Calculated properties

PBEsol gives MgHg2Zn2Te5 [Imm2] a volume per atom of 31.5 Å3/atom.

r2SCAN predicts that Hf2InC MAX phase (remark: without LO-TO splitting) has a highest Γ-point phonon frequency of 601 cm^-1.